Q: What does a collision-limit estimate on ωB97M(2)//PBE0-D3(BJ) give for the gas-phase reaction NiCl2(AsH3) → NiCl2 + AsH3 (remark: not checked against measurements)?
A: The log₁₀ of the upper-bound high-pressure-limit rate coefficient in s⁻¹ at 200 °C is 7.7, the log₁₀ of the upper-bound high-pressure-limit rate coefficient in s⁻¹ at 300 °C is 9.0 and the log₁₀ of the upper-bound high-pressure-limit rate coefficient in s⁻¹ at 400 °C is 9.9.

Q: What does a collision-limit estimate on r2SCAN-D4//PBE0-D3(BJ) give for the gas-phase reaction [Zn(CF3)2]2 → 2 Zn(CF3)2 (remark: not checked against measurements; the dimer is a loose pair; at the collision or kT/h limit)?
A: The log₁₀ of the upper-bound high-pressure-limit rate coefficient in s⁻¹ at 300 °C is 13.1.

Q: What does a collision-limit estimate on ωB97M-V//PBE0-D3(BJ) give for the gas-phase reaction SiH3(iPr-amd) → SiH3 + iPr-amd (iPr-amd: N,N'-diisopropylacetamidinato) (remark: not checked against measurements)?
A: The log₁₀ of the upper-bound high-pressure-limit rate coefficient in s⁻¹ at 200 °C is -23.0, the log₁₀ of the upper-bound high-pressure-limit rate coefficient in s⁻¹ at 300 °C is -15.6 and the log₁₀ of the upper-bound high-pressure-limit rate coefficient in s⁻¹ at 400 °C is -10.4.

Q: What does a collision-limit estimate on ωB97M-V//PBE0-D3(BJ) give for the gas-phase reaction WCl5(NEt2) → WCl5 + NEt2 (remark: not checked against measurements; unsure, as CCSD(T) disagrees; spin-orbit coupling is treated only roughly)?
A: The log₁₀ of the upper-bound high-pressure-limit rate coefficient in s⁻¹ at 200 °C is 0.7, the log₁₀ of the upper-bound high-pressure-limit rate coefficient in s⁻¹ at 300 °C is 4.0 and the log₁₀ of the upper-bound high-pressure-limit rate coefficient in s⁻¹ at 400 °C is 6.4.

Task: estimate the a collision-limit estimate on ωB97M-V//PBE0-D3(BJ) result for the gas-phase reaction TaCl5(NHMe2) → TaCl5 + HNMe2 (remark: not checked against measurements).
Answer: log₁₀ of the upper-bound high-pressure-limit rate coefficient in s⁻¹ at 200 °C 4.6, log₁₀ of the upper-bound high-pressure-limit rate coefficient in s⁻¹ at 300 °C 7.0 and log₁₀ of the upper-bound high-pressure-limit rate coefficient in s⁻¹ at 400 °C 8.7

Q: What does a collision-limit estimate on ωB97M(2)//PBE0-D3(BJ) give for the gas-phase reaction SiF3 → SiF2 + F (remark: not checked against measurements)?
A: The log₁₀ of the upper-bound high-pressure-limit rate coefficient in s⁻¹ at 200 °C is -29.8, the log₁₀ of the upper-bound high-pressure-limit rate coefficient in s⁻¹ at 300 °C is -21.7 and the log₁₀ of the upper-bound high-pressure-limit rate coefficient in s⁻¹ at 400 °C is -16.0.

Q: What does a collision-limit estimate on ωB97M(2)//PBE0-D3(BJ) give for the gas-phase reaction In(dmap) → In + dmap (dmap: 1-dimethylamino-2-propoxo) (remark: not checked against measurements; spin-orbit coupling is treated only roughly)?
A: The log₁₀ of the upper-bound high-pressure-limit rate coefficient in s⁻¹ at 200 °C is -25.2, the log₁₀ of the upper-bound high-pressure-limit rate coefficient in s⁻¹ at 300 °C is -17.8 and the log₁₀ of the upper-bound high-pressure-limit rate coefficient in s⁻¹ at 400 °C is -12.7.

Q: What does a collision-limit estimate on r2SCAN-D4//PBE0-D3(BJ) give for the gas-phase reaction Si(NHMe)(NMe2)3 → Si(NMe2)3 + NHMe (remark: not checked against measurements)?
A: The log₁₀ of the upper-bound high-pressure-limit rate coefficient in s⁻¹ at 200 °C is -23.7, the log₁₀ of the upper-bound high-pressure-limit rate coefficient in s⁻¹ at 300 °C is -16.1 and the log₁₀ of the upper-bound high-pressure-limit rate coefficient in s⁻¹ at 400 °C is -10.7.

Task: estimate the a collision-limit estimate on ωB97M(2)//PBE0-D3(BJ) result for the gas-phase reaction Hf(NMe2)3(NEtMe) → Hf(NMe2)3 + NEtMe (remark: not checked against measurements).
Answer: log₁₀ of the upper-bound high-pressure-limit rate coefficient in s⁻¹ at 200 °C -24.2, log₁₀ of the upper-bound high-pressure-limit rate coefficient in s⁻¹ at 300 °C -16.5 and log₁₀ of the upper-bound high-pressure-limit rate coefficient in s⁻¹ at 400 °C -11.1

Q: What does a collision-limit estimate on PBE0-D3(BJ) give for the gas-phase reaction V(SiMe3)4 → V(SiMe3)3 + SiMe3 (remark: not checked against measurements)?
A: The log₁₀ of the upper-bound high-pressure-limit rate coefficient in s⁻¹ at 200 °C is 1.1, the log₁₀ of the upper-bound high-pressure-limit rate coefficient in s⁻¹ at 300 °C is 4.3 and the log₁₀ of the upper-bound high-pressure-limit rate coefficient in s⁻¹ at 400 °C is 6.5.

Q: What does a collision-limit estimate on r2SCAN-D4//PBE0-D3(BJ) give for the gas-phase reaction LuMe3 → LuMe2 + Me (remark: not checked against measurements)?
A: The log₁₀ of the upper-bound high-pressure-limit rate coefficient in s⁻¹ at 200 °C is -10.9, the log₁₀ of the upper-bound high-pressure-limit rate coefficient in s⁻¹ at 300 °C is -5.9 and the log₁₀ of the upper-bound high-pressure-limit rate coefficient in s⁻¹ at 400 °C is -2.4.

Task: estimate the a collision-limit estimate on ωB97M(2)//PBE0-D3(BJ) result for the gas-phase reaction Ru(mmp)3 → Ru(mmp)2 + mmp (mmp: 1-methoxy-2-methyl-2-propoxo) (remark: not checked against measurements).
Answer: log₁₀ of the upper-bound high-pressure-limit rate coefficient in s⁻¹ at 200 °C -13.5, log₁₀ of the upper-bound high-pressure-limit rate coefficient in s⁻¹ at 300 °C -7.3 and log₁₀ of the upper-bound high-pressure-limit rate coefficient in s⁻¹ at 400 °C -3.0